First-principles data

formula & symmetry & case & functional & remark & result \\
\hline
LiTl & Fd$\bar{3}$m & - & rVV10 & - & density of states within about 0.2 eV of the Fermi level 0.413 states/eV per atom; mean Fermi velocity 5.942 10⁵ m/s; elastic constant C11 19.66 GPa; elastic constant C12 29.25 GPa; elastic constant C44 5.50 GPa \\
AlBNSb & Cm & -0.75% [010] uniaxial strain & LAK & - & density of states within about 0.2 eV of the Fermi level 0.210 states/eV per atom \\
PdAu$_2$In & P3m1 & pressure: 8 GPa & GGA-PBEsol & - & density of states within about 0.2 eV of the Fermi level 0.370 states/eV per atom; mean Fermi velocity 7.488 10⁵ m/s \\
RhNi$_2$Cu$_2$ & I4/mmm & - & GGA-PBEsol & - & density of states within about 0.2 eV of the Fermi level 1.431 states/eV per atom; spin polarisation near the Fermi level -52.73 %; largest spin moment on one atom 0.575 μB \\
NiPdGe$_2$ & Pmn2$_1$ & - & r²SCAN & - & density of states within about 0.2 eV of the Fermi level 0.267 states/eV per atom \\
Ta$_3$Sb$_2$ & R$\bar{3}$m & - & r²SCAN & - & density of states within about 0.2 eV of the Fermi level 0.539 states/eV per atom \\
Ti$_2$SSe$_3$ & - & 2D slab & LDA (VWN) & - & density of states within about 0.2 eV of the Fermi level 0.259 states/eV per atom \\
Sn$_2$Ge$_3$ & R$\bar{3}$m & -1.6% biaxial strain parallel to (0001) & GGA-PBE & - & density of states within about 0.2 eV of the Fermi level 0.067 states/eV per atom; energy relative to the unstrained cell 5.624 meV/atom; mean in-plane stress, positive in tension -1.888 GPa \\
MgZrAs$_2$ & R$\bar{3}$m & - & rSCAN & - & density of states within about 0.2 eV of the Fermi level 0.171 states/eV per atom; mean Fermi velocity 5.973 10⁵ m/s \\
Cu$_3$PSb & Pmm2 & - & GGA-PBE & doubtful & density of states within about 0.2 eV of the Fermi level 0.352 states/eV per atom \\
PbHg$_3$SeTe$_3$ & P4/mmm & - & optB86b-vdW & doubtful & density of states within about 0.2 eV of the Fermi level 0.470 states/eV per atom \\
Mg$_2$PdZn & P4/mmm & -2% [110] uniaxial strain & GGA-PBE & - & density of states within about 0.2 eV of the Fermi level 0.307 states/eV per atom; uniaxial stress, positive in tension -2.435 GPa \\
Tl$_3$Mg & P6$_3$/mmc & +1.5% [11$\bar{2}$0] uniaxial strain & LDA & doubtful & density of states within about 0.2 eV of the Fermi level 0.449 states/eV per atom \\
cubic Laves phase ZrNi$_2$ & - & pressure: 6 GPa & AM05 & - & density of states within about 0.2 eV of the Fermi level 1.015 states/eV per atom \\
SrTaNb2O6 & Amm2 & - & LDA & doubtful & density of states within about 0.2 eV of the Fermi level 0.334 states/eV per atom \\
V$_3$Mn$_3$Pb$_2$ & Pm & - & r²SCAN & doubtful & density of states within about 0.2 eV of the Fermi level 0.641 states/eV per atom; spin polarisation near the Fermi level -5.21 %; largest spin moment on one atom 3.098 μB \\
Li5Bi & R32 & - & LAK & - & density of states within about 0.2 eV of the Fermi level 0.357 states/eV per atom \\
Pt$_2$GeSi & P2$_1$/m & - & GGA-PBE & - & density of states within about 0.2 eV of the Fermi level 0.265 states/eV per atom \\
Ba2Rh2N3F3 & Fmm2 & - & GGA-PBE & - & density of states within about 0.2 eV of the Fermi level 0.424 states/eV per atom \\
ZrNb$_4$N$_5$ & Immm & - & GGA-PBEsol & - & density of states within about 0.2 eV of the Fermi level 0.359 states/eV per atom \\
NaAlSi & P4/nmm & +2.25% biaxial strain parallel to (001) & LDA & - & density of states within about 0.2 eV of the Fermi level 0.141 states/eV per atom; energy relative to the unstrained cell 6.435 meV/atom; mean in-plane stress, positive in tension 2.296 GPa \\
TiCuAl$_2$ & Imm2 & +4.5% [010] uniaxial strain & GGA-PBE & - & density of states within about 0.2 eV of the Fermi level 0.856 states/eV per atom; mean Fermi velocity 3.468 10⁵ m/s; energy relative to the unstrained cell 16.03 meV/atom \\
HfWCN & Pmn2$_1$ & fixed NbWCN cell & LDA & - & density of states within about 0.2 eV of the Fermi level 0.613 states/eV per atom \\
TaNbN$_2$ & P$\bar{3}$m1 & +2.4% biaxial strain parallel to (0001) & GGA-PBEsol & - & density of states within about 0.2 eV of the Fermi level 0.246 states/eV per atom \\
In$_2$Te$_3$ (indium(III) telluride) & - & 2D slab, in-plane strain: +0.75%, biaxial & LDA & - & density of states within about 0.2 eV of the Fermi level 0.413 states/eV per atom; energy relative to the unstrained cell 0.943 meV/atom; mean in-plane stress, positive in tension 0.626 N/m \\
ZrWN$_2$ & P$\bar{3}$m1 & - & LDA (VWN) & - & density of states within about 0.2 eV of the Fermi level 0.285 states/eV per atom; mean Fermi velocity 3.980 10⁵ m/s \\
TiNbRu4Al2 & P4/mmm & -1% biaxial strain in the (001) plane & WC & - & density of states within about 0.2 eV of the Fermi level 0.612 states/eV per atom \\
AgCuO$_4$ & Amm2 & pressure: 7.5 GPa & GGA-PBEsol & - & density of states within about 0.2 eV of the Fermi level 0.698 states/eV per atom \\
Hf2CoPd3Si4 & C222 & - & GGA-PBE & - & density of states within about 0.2 eV of the Fermi level 0.480 states/eV per atom; spin polarisation near the Fermi level 7.43 %; largest spin moment on one atom 0.691 μB \\
Sn$_2$CSi & P3m1 & pressure: 4.5 GPa & GGA-PBE & - & density of states within about 0.2 eV of the Fermi level 0.174 states/eV per atom; mean Fermi velocity 3.790 10⁵ m/s \\
GeSb$_2$SeTe$_3$ & R3m & -1.6% biaxial strain parallel to (0001) & GGA-PBE & doubtful & density of states within about 0.2 eV of the Fermi level 0.251 states/eV per atom \\
Pb$_2$Si$_3$C$_2$Ge$_3$ & R3m & fixed Sn$_2$Si$_3$C$_2$Ge$_3$ cell & GGA-PBE & - & density of states within about 0.2 eV of the Fermi level 0.196 states/eV per atom \\